DFT results

Ga$_5$Al$_3$Si$_4$O$_{20}$ (P1) by r2SCAN+D3(BJ) (remark: doubtful: it includes the strain energy of another functional's geometry) => alloy formation enthalpy from the Pnnm parent compounds Al$_2$SiO$_5$ and Ga$_2$SiO$_5$ 4.427 meV atom⁻¹